DFT results

At the DD-PBE0 on HSE06 geometries level, an Au interstitial defect in c-elemental silicon (charge 0, spin 1/2, about Td symmetry, nucleus: Au with 10 Si at 2.49 to 2.79 Å, part of the defect and with the most spin) (remark: transition-metal guests' couplings missed their lab check; this charge is never the stable one; probably depends on the cell's size) shows a ¹⁹⁷Au isotropic hyperfine coupling constant of 761 MHz and a ¹⁹⁷Au anisotropic hyperfine coupling b (A∥ = a + 2b) of 0.00 MHz. At the PBEsol on HSE06 geometries level, an Au atom occupying a Si lattice site in β-trisilicon tetranitride (charge -2, spin 1/2, about C1 symmetry, nucleus: Au with 4 N at 2.04 to 2.16 Å, part of the defect and with the most spin) (remark: transition-metal guests' couplings missed their lab check; the orbital term is left out, and may be large) shows a ¹⁹⁷Au isotropic hyperfine coupling constant of -16.0 MHz and a ¹⁹⁷Au anisotropic hyperfine coupling b (A∥ = a + 2b) of 20.8 MHz. According to r2SCAN on HSE06 geometries, Au on Si's site in α-quartz SiO2 [P3221] (charge 0, spin 1/2, about C1 symmetry, nucleus: Au with 4 O at 1.88 to 1.92 Å, part of the defect, 1.88 Å from the atom with the most spin) (remark: transition-metal guests' couplings missed their lab check; the orbital term is left out, and may be large) has a ¹⁹⁷Au isotropic hyperfine coupling constant of -58.5 MHz and a ¹⁹⁷Au anisotropic hyperfine coupling b (A∥ = a + 2b) of -13.6 MHz. According to PBEsol on HSE06 geometries, an Au interstitial defect in monoclinic hafnium dioxide (charge +2, spin 1/2, about Ci symmetry, nucleus: Au with 4 O at 2.09 to 2.10 Å and 2 Hf at 2.61 Å, part of the defect and with the most spin) (remark: transition-metal guests' couplings missed their lab check; this charge is never the stable one; the orbital term is left out, and may be large) has a ¹⁹⁷Au isotropic hyperfine coupling constant of -135 MHz and a ¹⁹⁷Au anisotropic hyperfine coupling b (A∥ = a + 2b) of -20.6 MHz.